NaCu$_{3}$Te$_{2}$ (space group R$\bar{3}$m); r2SCAN; formation energy per atom: -0.29 eV atom⁻¹